When a neutral Ag vacancy defect (VAg) in AgCuO2 (silver copper oxide) (P6_3/mmc) (32-atom cell, from the pure elements) is calculated with SevenNet-0 (machine-learned potential), the defect formation enthalpy ΔH_f is 0.93 eV.
We ran MACE-MPA-0 (machine-learned potential) on a neutral La vacancy defect (VLa) in LaYPd2 intermetallic (P4/mmm) (32-atom cell, from the pure elements) and found that its defect formation enthalpy ΔH_f is 1.26 eV.
We ran r2SCAN+rVV10 on a neutral Fe vacancy defect (VFe) (site 3 of 6) in MnFe9CoPt intermetallic (P4mm) (24-atom cell, from the pure elements) (remark: doubtful: it includes the strain energy of another functional's geometry) and found that its defect formation enthalpy ΔH_f is 2.25 eV.
We ran PBEsol on neutral N in an interstitial position (N_i) in La3Ir4P4 (lanthanum iridium phosphide) (Immm) (33-atom cell, from the pure elements) and found that its defect formation enthalpy ΔH_f is 0.49 eV.